| Compound | Space group | System | Method | Substitution energy [eV] |
|---|---|---|---|---|
| Ti4AuGa3 | #123 | gallium-site germanium (site 2 of 2), site fraction 1/12 | r²SCAN | 0.04 |